Computed values

| Compound | System | Functional | Remark | Result |
|---|---|---|---|---|
| clean α-quartz SiO<sub>2</sub>(0001) with siloxane-bridge termination | etch step (*O)SiF3 + H2O(g) → *OH + SiF3(OH)(g) (H2O breaking the last Si-O back bond; once the site has reacted with 3 HF), cell area 1.44 nm² | HSE06-D3(BJ)//r2SCAN+rVV10 | r2SCAN+rVV10 missed its lab check on barriers | reaction barrier measured from the adsorbed initial state 1.35 eV; ΔE‡ measured from the separated reactants 0.78 eV; E(TS) − E(adsorbed products) 1.23 eV |
| Ge(111) with a full layer of H, one on each top Ge atom | etch step (*Ge)2GeI2 + I(g) → (*Ge)GeI3 + *Ge• (I• breaking the Ge-Ge back bond; once the site has reacted with 1 HI), 1.25 nm² supercell | r2SCAN+rVV10 | this method missed its lab check on barriers; its electronic state is in doubt; semilocal DFT tends to lower or remove radicals' barriers | reaction barrier with respect to the adsorbed reactant 0.39 eV; reverse barrier 0.32 eV |
| Si(100)-2×1 with the dangling bond of every dimer atom saturated by one F | etch step (*Si)SnF3 → *SiF + SnF2(g) (SnF2 leaving; once the site has reacted with 2 F2; Sn in place of the reacting Si atom), cell area 1.18 nm² | RPBE//r2SCAN+rVV10 | r2SCAN+rVV10 missed its lab check on barriers | reaction barrier 0.30 eV; overall activation barrier including desorption (largest uphill energy difference from any state to a later one) 0.30 eV |
| bare (111) surface of Cu<sub>2</sub>O | etch step CF4(g) → CF3 (near the surface, with no covalent bond to it) + F (on 1 Cu), with the surface's Cu-Cu and Cu-Cu formed (CF4 breaking its C-F bond), cell area 1.24 nm² | RPBE//r2SCAN+rVV10 | not checked against measurements; the surface is metastable, as it has a lower form | reaction barrier measured from the adsorbed initial state 1.49 eV; ΔE‡ measured from the separated reactants 1.75 eV; reverse barrier -0.07 eV; effective barrier (largest energy rise from an earlier to a later state along the pathway) 1.81 eV |
| 2×1-reconstructed Si(001) with rebonded SB steps, otherwise H-terminated | reaction Cl* + H* → HCl(g) (recombinative desorption) at the two atoms of the upper terrace's last dimer (Si-Cl and Ge-H), 4.73 nm² supercell | rev-vdW-DF2//r2SCAN+rVV10 | r2SCAN+rVV10 missed its lab check on barriers; no saddle was found | activation energy E<sub>a</sub> 2.33 eV |
| (0001) face of β-Si<sub>3</sub>N<sub>4</sub> bearing 6.0 NH<sub>2</sub> and 6.0 NH per 100 Å² | reaction Ga-N-H* + BCl3 → Ga-N-BCl2* + HCl (next cycle's ligand exchange; following N-H* + GaMe3 → N-GaMe2* + CH4 and then N-GaMe2* + NH3 → N-GaMe(NH2)* + CH4 and then N-GaMe(NH2)* + NH3 → N-Ga(NH2)2* + CH4; the grafted Ga is bonded to one N and one NH2 of the surface), cell area 1.50 nm² | r2SCAN+rVV10 | this method missed its lab check on barriers | ΔE‡ relative to the adsorbed reactants 0.89 eV; E(TS) − E(separated reactants) -1.33 eV; E(TS) − E(adsorbed products) 0.05 eV; largest energy rise from any state to any later state along the reaction coordinate, including product desorption 1.51 eV |
| α-AlF3(01-12) with one added AlF3 unit | ligand transfer F* + Al(NMe2)3 → NMe2* + AlF(NMe2)2, which hands NMe2 to the added Al atom (originally bonded to 5 F), 1.92 nm² cell | rev-vdW-DF2//r2SCAN+rVV10 | r2SCAN+rVV10 missed its lab check on barriers; a lower path may exist; no saddle was found; the barrier may be largely the molecule's release from another site; the product has a lower form | reaction barrier with respect to the adsorbed reactant 2.42 eV |
| hydroxylated Al<sub>2</sub>O<sub>3</sub>(0001) of the α phase, with 15.3 bridging OH groups per nm² | reaction O-Si(OEt)3* + H2O → O-Si(OH)(OEt)2* + EtOH (co-reactant's ligand exchange; following O-H* + Si(OEt)4 → O-Si(OEt)3* + EtOH; the grafted Si is bonded to one O of the surface), cell area 1.37 nm² | RPBE//r2SCAN+rVV10 | r2SCAN+rVV10 missed its lab check on barriers | ΔE‡ relative to the adsorbed reactants 1.90 eV; E(TS) − E(separated reactants) 1.74 eV; E(TS) − E(adsorbed products) 1.82 eV |
| surface-fluorinated monoclinic HfO<sub>2</sub>(-111) (F coverage: 18.3 atoms/nm²) | ligand transfer F* + Al(CH3)3 → CH3* + AlF(CH3)2, which hands CH3 to a top Hf atom (originally bonded to 5 F and 3 O; already with 2 CH3 in place of as many F), 1.31 nm² supercell | rev-vdW-DF2//r2SCAN+rVV10 | r2SCAN+rVV10 missed its lab check on barriers; a higher saddle may lie on the way; a surface atom is also pulled from its site; the barrier may be largely the molecule's release from another site; the saddle covers only part of the step; the starting surface has a lower form; the surface is metastable, as it has a lower form | reaction barrier with respect to the adsorbed reactant 0.66 eV; energy of the TS referenced to the separated reactants 0.01 eV; reverse reaction barrier with the products still adsorbed 1.23 eV; maximum energy climb along the path through desorption, from any state to a later one 1.83 eV |
| otherwise hydrogen-covered 4H-SiC(11-20) | reaction H(g) + F* → HF(g) (abstraction by a radical) at a surface Si atom, adjacent C-H group, surface supercell of 1.07 nm² | r2SCAN+rVV10 | this method missed its lab check on barriers; a barrierless path may exist; a lower path may exist | activation energy with respect to the adsorbed reactant 1.61 eV; apparent barrier referenced to separated reactants 1.54 eV; reverse activation barrier measured from the adsorbed final state 1.15 eV; overall barrier height, largest energy difference between any state and a later, higher one, counting desorption 1.61 eV |